Simulation summary

With optB88-vdW//r2SCAN+rVV10, we obtain for the reaction Ru(cymene)(chd) → Ru(cymene)* + chd* (Ru(cymene)(chd) = (1,3-cyclohexadiene)(p-cymene)ruthenium) at a full inhibitor layer of bis(dimethylamino)dimethylsilane (bound by SiMe2(NMe2)2 → SiC4H12N* + C2H6N*; 1.1 per nm²) on TiN(100) (clean surface) (in-plane cell area 1.78 nm²) (remark: not checked against measurements; an unconfirmed saddle; other bonds change too) a transition-state energy referenced to the reactants at infinite separation of 1.21 eV and an activation barrier from the adsorbed state of 2.23 eV. Calculations on the reaction Mo(cht)(CO)3 → C10H7MoO3* + H* (by C-H scission; Mo(cht)(CO)3 = tricarbonyl(cycloheptatriene)molybdenum) at a full inhibitor layer of aniline (bound by aniline → C6H6N* + ½ H2; 2.7 per nm²), less one molecule per cell, on W(110) (clean surface) (in-plane cell area 1.48 nm²) with r2SCAN+rVV10 (remark: not checked against measurements) yield a transition-state energy referenced to the reactants at infinite separation of -0.94 eV, an activation barrier from the adsorbed state of 0.46 eV, a shift of the transition-state energy by the inhibitor, inhibited less uninhibited surface, each at its best site of 5.17 eV and an energy change of reaction from isolated reactants to adsorbed products of -2.08 eV. Calculations on the reaction GaCl3 → GaCl2* + Cl* at a full inhibitor layer of aniline (bound by aniline + OH* → C6H6N* + H2O; 4.2 per nm²) on amorphous HfO2 with 6.7 OH per nm² (1.19 nm² cell) with r2SCAN+rVV10 (remark: not checked against measurements; from a constrained structure, not a true saddle; one patch of a glass that a learned potential made; the constraint may raise the top) yield a transition-state energy referenced to the reactants at infinite separation of -0.11 eV, an activation barrier from the adsorbed state of 1.03 eV and a shift of the transition-state energy by the inhibitor, inhibited less uninhibited surface, each at its best site of 1.64 eV. With rev-vdW-DF2//r2SCAN+rVV10, we obtain for the reaction Ru(tmm)(CO)3 → Ru(tmm)(CO)2* + CO (Ru(tmm)(CO)3 = tricarbonyl(trimethylenemethane)ruthenium) at a full inhibitor layer of (tert-butyl)(dimethylamino)dimethylsilane (bound by SiMe2(tBu)(NMe2) + H* → SiC6H15* + C2H7N; 0.7 per nm²) on methylated amorphous SiO2 (a model of SiOCH), with 2.8 Si-CH3 and 1.4 OH per nm² (1.45 nm² cell) (remark: not checked against measurements; a spectator ligand has slipped on or left its metal; from a constrained structure, not a true saddle; one patch of a glass that a learned potential made; the constraint may raise the top; the slab may have a lower form; the true top may be higher) a transition-state energy referenced to the reactants at infinite separation of 1.98 eV, an activation barrier from the adsorbed state of 2.49 eV and a shift of the transition-state energy by the inhibitor, inhibited less uninhibited surface, each at its best site of 0.77 eV. Calculations on the reaction [C6H6N]* + Ru(acac)2(CO)2 → acac* + [C6H6N]Ru(acac)(CO)2 (Ru(acac)2(CO)2 = bis(acetylacetonato)dicarbonylruthenium) at a full inhibitor layer of aniline (bound by aniline → C6H6N* + ½ H2; 5.4 per nm²) on Cu(111) (clean surface) (in-plane cell area 1.48 nm²) with optB88-vdW//r2SCAN+rVV10 (remark: not checked against measurements; a surface atom is drawn up, over an unknown barrier; from a constrained structure, not a true saddle) yield a transition-state energy referenced to the reactants at infinite separation of 2.06 eV and an activation barrier from the adsorbed state of 2.78 eV. With r2SCAN+rVV10, we obtain for the reaction [C4H9S]* + Si(NCO)4 → NCO* + [C4H9S]Si(NCO)3 at a full inhibitor layer of butanethiol (bound by BuSH → C4H9S* + ½ H2; 5.9 per nm²), less one molecule per cell, on Mo(110) (clean surface) (in-plane cell area 1.54 nm²) (remark: not checked against measurements; from a constrained structure, not a true saddle; the top may be a constrained point on the way into the layer) a transition-state energy referenced to the reactants at infinite separation of 0.86 eV. Calculations on the reaction [C8H17O3P]H* + HfCp(NMe2)3 → [C8H17O3P]Hf(C5H5)(NMe2)2* + HNMe2 (HfCp(NMe2)3 = (cyclopentadienyl)tris(dimethylamido)hafnium) at a full inhibitor layer of octylphosphonic acid (bound by OctPO3H2 + NH2* → PC8H18O3* + NH3; 4.3 per nm²) on amorphous Si3N4 surface with 4.3 NH2 nm⁻² and 4.3 NH nm⁻² (in-plane cell area 1.16 nm²) with r2SCAN+rVV10 (remark: not checked against measurements; from a constrained structure, not a true saddle; its edge-sharing tetrahedra may be unusually reactive; one patch of a glass that a learned potential made; the slab has a lower form) yield a transition-state energy referenced to the reactants at infinite separation of 4.90 eV and an activation barrier from the adsorbed state of 5.50 eV. Calculations on the reaction CCTBA → C12H9Co2O6* + H* (by C-H scission; CCTBA = dicobalt hexacarbonyl tert-butylacetylene) at a full inhibitor layer of butanethiol (bound by BuSH → C4H9S* + ½ H2; 5.7 per nm²) on bare Ru(0001) (1.57 nm² cell) with r2SCAN+rVV10 (remark: not checked against measurements; a surface atom is drawn up, over an unknown barrier; from a constrained structure, not a true saddle) yield a transition-state energy referenced to the reactants at infinite separation of 5.71 eV, an activation barrier from the adsorbed state of 6.38 eV and a shift of the transition-state energy by the inhibitor, inhibited less uninhibited surface, each at its best site of 12.74 eV. With HSE06-D3(BJ)//r2SCAN+rVV10, we obtain for the reaction [C6H5N]H* + Ru(EtCp)2 → [C6H5N]Ru(EtCp)* + EtCpH (Ru(EtCp)2 = bis(ethylcyclopentadienyl)ruthenium) at a full inhibitor layer of aniline (bound by aniline → C6H6N* + H*; 2.7 per nm²) on amorphous Al2O3 with no terminating surface groups (in-plane cell area 1.11 nm²) (remark: not checked against measurements; an unconfirmed saddle; one patch of a glass that a learned potential made) a transition-state energy referenced to the reactants at infinite separation of 2.64 eV and an activation barrier from the adsorbed state of 4.09 eV. Calculations on the reaction Ru(tmm)(CO)3 → Ru(tmm)(CO)2* + CO (Ru(tmm)(CO)3 = tricarbonyl(trimethylenemethane)ruthenium) at a full inhibitor layer of butanethiol (bound by BuSH + OH* → C4H9S* + H2O; 5.7 per nm²), less one molecule per cell, on wurtzite CoO(0001) with 5.7 bridging OH per nm² (a model of native cobalt oxide) (in-plane cell area 1.40 nm²) with optB88-vdW//r2SCAN+rVV10 (remark: not checked against measurements; a higher saddle may lie on the way; this method nearly closes the oxide's gap) yield a transition-state energy referenced to the reactants at infinite separation of 2.67 eV, an activation barrier from the adsorbed state of 3.33 eV and a shift of the transition-state energy by the inhibitor, inhibited less uninhibited surface, each at its best site of 2.04 eV. With r2SCAN+rVV10, we obtain for the reaction MoCl5 → MoCl4* + Cl* at a full inhibitor layer of butanal (bound by butanal → C4H7O* + ½ H2; 5.4 per nm²) on Pt(111) (clean surface) (in-plane cell area 1.67 nm²) (remark: not checked against measurements; the inhibitors move aside, over an unknown barrier; the reference layer relaxed to a lower form) a transition-state energy referenced to the reactants at infinite separation of 0.41 eV and a shift of the transition-state energy by the inhibitor, inhibited less uninhibited surface, each at its best site of 3.52 eV. Calculations on the reaction O-H* + Ru(tmm)(CO)3 → O-Ru(CO)3(tmm·H)* (Ru(tmm)(CO)3 = tricarbonyl(trimethylenemethane)ruthenium) at a full inhibitor layer of butylphosphonic acid (bound by BuPO3H2 + OH* → PC4H10O3* + H2O; 3.4 per nm²), less one molecule per cell, on amorphous MoO3, OH coverage 4.1 nm⁻² (native MoOx model) (in-plane cell area 1.46 nm²) with rev-vdW-DF2//r2SCAN+rVV10 (remark: not checked against measurements; from a constrained structure, not a true saddle; one patch of a glass that a learned potential made; the reference layer relaxed to a lower form) yield a transition-state energy referenced to the reactants at infinite separation of 1.20 eV and a shift of the transition-state energy by the inhibitor, inhibited less uninhibited surface, each at its best site of 1.01 eV.